crystal & space group & theory & remark & result \\
\hline
orthorhombic CsS(010) with a rhombohedral CdCl$_2$(0001) overlayer & - & r2SCAN+rVV10 & - & work of separation (WoS) 0.171 J/m2; minimum interfacial distance 3.22 Å; interface dipole Δ 0.500 eV \\
cubic NaCl(100)/orthorhombic perovskite BaTiO$_3$(010), lattice match 2 & - & r2SCAN+rVV10 with HSE06 band edges & - & valence band offset ΔE$_v$ (positive if lower in BaTiO$_3$) -0.610 eV; conduction band offset ΔE$_c$ (positive if lower in BaTiO$_3$) 2.56 eV \\
CuBeAlSi$_2$S$_7$ & P3$_1$ & r2SCAN & - & calculated min. direct gap 1.95 eV \\
HfSSe on MoTe2 & - & r2SCAN+rVV10 & - & interlayer binding energy 15.7 meV Å⁻²; d$_{int}$ 3.66 Å; interface dipole Δ 0.134 eV \\
Fm-3m ZrB12(100) on P42/nmc ZrO2(001) & - & r2SCAN+rVV10 & this method failed a lab check: work of separation & work of separation (WoS) 2.29 J/m2 \\
tetragonal MnO$_2$(100) with a 3C-Ag(100) overlayer & - & r2SCAN+rVV10 & - & minimum interfacial distance 2.20 Å; interface dipole Δ -2.97 eV \\
Ga$_{0.75}$In$_{0.25}$As/In$_{0.5}$Al$_{0.4375}$Ga$_{0.0625}$P on a (001) GaAs substrate & - & HSE06 with spin–orbit coupling & - & conduction band offset ΔE$_c$ (positive if lower in Ga0.75In0.25As) 0.422 eV; valence band offset ΔE$_v$ (positive if lower in In$_{0.5}$Al$_{0.4375}$Ga$_{0.0625}$P) 0.825 eV; calculated band gap E$_g$ of Ga0.75In0.25As 0.950 eV; calculated band gap E$_g$ of In$_{0.5}$Al$_{0.4375}$Ga$_{0.0625}$P 2.20 eV \\
rhombohedral GeSb$_2$Te$_4$(0001) with a hexagonal CdSe(0001)A overlayer, lattice match 2 & - & r2SCAN+rVV10 & - & work of separation (WoS) 0.359 J/m2; minimum interfacial distance 3.21 Å; interface dipole Δ 0.447 eV \\
cubic MnO(100)/orthorhombic Sc$_2$S$_3$(001) & - & r2SCAN+rVV10 with HSE06 band edges & - & valence band offset ΔE$_v$ (positive if lower in Sc$_2$S$_3$) -0.157 eV; conduction band offset ΔE$_c$ (positive if lower in Sc$_2$S$_3$) 0.920 eV \\
P63/mmc Nb2AlC(0001) on P63mc GaN(11-20), fit 4 & - & r2SCAN+rVV10 & - & minimum interfacial distance 2.15 Å; interface dipole Δ 0.574 eV \\
tetragonal SnF$_4$(001)/PbFCl-type LaSF(001) & - & r2SCAN+rVV10 with HSE06 band edges & - & valence band offset ΔE$_v$ (positive if lower in LaSF) -5.28 eV; conduction band offset ΔE$_c$ (positive if lower in LaSF) -2.09 eV \\
P-3m1 MgBr2(0001) on P63/mmc BN(0001) & - & r2SCAN+rVV10 & - & work of separation (WoS) 0.254 J/m2; minimum interfacial distance 3.42 Å; interface dipole Δ 0.129 eV \\